Eu2Hf2O5S2 (I4/mmm)
functional: PBEsol with Hubbard-I f levels
calculated gap in the Hubbard-I limit, where it is zero or a 4f level sets it: 1.9 eV